Calculations on α-tungsten(VI) chloride with rev-vdW-DF2 (remark: has imaginary modes) yield an energy above this structure for a polymorph in space group P-3m1 of 0.000 eV/atom.